InSnSb (R3m)
functional: mBEEF
density of states within about 0.2 eV of the Fermi energy: 0.429 states/eV per atom

RhIrTi₄ (P4/mmm, tetragonal), (101) surface, 11.6 Å film
functional: rev-vdW-DF2
density of states within about 0.2 eV of the Fermi energy: 0.806 states/eV per atom

WPt3Cu2 (P4/mmm)
functional: DFT-LDA
density of states within about 0.2 eV of the Fermi energy: 0.583 states/eV per atom

Sc₂YS₃ (P-3m1, trigonal), (10-10) surface, 6.4 Å film
functional: DFT-LDA
density of states within about 0.2 eV of the Fermi energy: 0.849 states/eV per atom

In₂Rh (Fm-3m, cubic), (110) surface, 11.1 Å film
functional: DFT (PBEsol)
density of states within about 0.2 eV of the Fermi energy: 0.520 states/eV per atom

AlCu₂Ag (Pmmn, orthorhombic), (100) surface, 8.6 Å film
functional: r2SCAN meta-GGA
density of states within about 0.2 eV of the Fermi energy: 0.362 states/eV per atom

Ag3Cu (P63/mmc), (0001) surface, 9.1 Å film
functional: DFT (PBEsol)
density of states within about 0.2 eV of the Fermi energy: 0.222 states/eV per atom

InNbZr₂ (P4/mmm, tetragonal)
functional: HSE12s+SOC
density of states within about 0.2 eV of the Fermi energy: 0.827 states/eV per atom
mean Fermi speed: 4.024 10⁵ m/s

VK₂Br₆, (111)-oriented slab, about 12 Å thick (on the ordered crystal's own axes)
functional: DFT (PBEsol)
density of states within about 0.2 eV of the Fermi energy: 0.714 states/eV per atom
DOS spin polarization near E_F: 100 %
largest atomic spin magnetic moment: 1.052 μB

Cu₂GeS₂Se (Imm2, orthorhombic), (010) surface, 16.8 Å film
functional: DFT-LDA
density of states within about 0.2 eV of the Fermi energy: 0.044 states/eV per atom

TiWCu (P4/nmm), (100) surface, 7.8 Å film
functional: r²SCAN+D3(BJ)
density of states within about 0.2 eV of the Fermi energy: 0.888 states/eV per atom

Co₃RhMn₄ (I4/mmm, tetragonal), (100) surface, 4.0 Å film
functional: r²SCAN+rVV10
density of states within about 0.2 eV of the Fermi energy: 0.569 states/eV per atom
DOS spin polarization near E_F: -33.66 %
largest atomic spin magnetic moment: 4.177 μB

ordered Ga₂S₁.₅Te₁.₅ (Cm, monoclinic)
functional: mBEEF
density of states within about 0.2 eV of the Fermi energy: 0.178 states/eV per atom

Sn₂Ni₃ (R-3m, rhombohedral), (10-11) surface, 13.2 Å film
functional: DFT-LDA
density of states within about 0.2 eV of the Fermi energy: 0.707 states/eV per atom

Nb₂ZrHfSi₂ (I4mm, tetragonal), (100) surface, 7.6 Å film
functional: rev-vdW-DF2
density of states within about 0.2 eV of the Fermi energy: 1.164 states/eV per atom

Pd2AuZn, (110) film, about 9 Å thick, with Mg for the outermost Au
functional: r2SCAN meta-GGA
density of states within about 0.2 eV of the Fermi energy: 0.349 states/eV per atom

NbZrHf₂N₄ (P-6m2, hexagonal)
functional: DFT (PBEsol)
density of states within about 0.2 eV of the Fermi energy: 0.357 states/eV per atom
G_H: 164.6 GPa
VRH Young's modulus: 414.6 GPa
elastic constant C11: 533.2 GPa
elastic constant C12: 156.5 GPa
elastic constant C13: 164.7 GPa

SnAgSc (P-6m2, hexagonal), (11-20) surface, 9.3 Å film
functional: r2SCAN meta-GGA
density of states within about 0.2 eV of the Fermi energy: 0.753 states/eV per atom

Pt₄Rh₃Cr₂ (C2/m, monoclinic), (001) surface, 7.6 Å film
functional: r2SCAN meta-GGA
remark: not the ground state; doubtful
density of states within about 0.2 eV of the Fermi energy: 1.173 states/eV per atom
DOS spin polarization near E_F: 44.87 %
largest atomic spin magnetic moment: 3.220 μB

Fe₃Ta₂La (P4/mmm, tetragonal), (101) surface, 11.6 Å film
functional: r2SCAN meta-GGA
density of states within about 0.2 eV of the Fermi energy: 0.872 states/eV per atom

ordered NbW₀.₅Mo₀.₅ (Fm-3m, cubic), (110) surface, 6.8 Å film
functional: r2SCAN meta-GGA
density of states within about 0.2 eV of the Fermi energy: 1.011 states/eV per atom

Fe₇Si (I4/mmm, tetragonal)
functional: HISS
density of states within about 0.2 eV of the Fermi energy: 0.324 states/eV per atom
DOS spin polarization near E_F: -32.71 %
largest atomic spin magnetic moment: 2.960 μB

GaNi₂Ca₂C (Immm, orthorhombic)
functional: r2SCAN meta-GGA
density of states within about 0.2 eV of the Fermi energy: 0.411 states/eV per atom

W₄V₅Nb (P4/mmm, tetragonal), (110) surface, 6.5 Å film
functional: HSE06 hybrid DFT
remark: doubtful
density of states within about 0.2 eV of the Fermi energy: 0.819 states/eV per atom

Cu₄Au₂Pt₃ (C2/m, monoclinic), (100) surface, 8.0 Å film
functional: BEEF-vdW
density of states within about 0.2 eV of the Fermi energy: 0.538 states/eV per atom

Mg7In2 (P-31m), (11-20) surface, 11.0 Å film
functional: r²SCAN+D4
remark: doubtful
density of states within about 0.2 eV of the Fermi energy: 0.415 states/eV per atom

InCu₄Au₄ (I4/m, tetragonal), (100) surface, 4.0 Å film
functional: HSE06 hybrid DFT
remark: doubtful
density of states within about 0.2 eV of the Fermi energy: 0.256 states/eV per atom

PdNb (P4/mmm, tetragonal)
functional: DFT (PBEsol)
density of states within about 0.2 eV of the Fermi energy: 0.807 states/eV per atom
mean Fermi speed: 5.054 10⁵ m/s

MgSc4Ag5 (P4/mmm), (101) surface, 9.8 Å film
functional: HSEsol
density of states within about 0.2 eV of the Fermi energy: 0.568 states/eV per atom

AmOCl (P4/nmm), (101) surface, 10.2 Å film
functional: DFT (PBEsol)
remark: doubtful
density of states within about 0.2 eV of the Fermi energy: 1.377 states/eV per atom
DOS spin polarization near E_F: 100 %

Ti3InAl2 (P4/mmm), (101) surface, 8.4 Å film
functional: HSE06 hybrid DFT
density of states within about 0.2 eV of the Fermi energy: 0.519 states/eV per atom

Ta₂Zr (P6₃/mmc, hexagonal), (10-10) surface, 4.8 Å film
functional: MVS
density of states within about 0.2 eV of the Fermi energy: 1.137 states/eV per atom